Calculations on Nb2O5 (Pmmn) with DFT-PBEsol yield a total energy with respect to the I4/mmm structure of -136.3 meV atom⁻¹.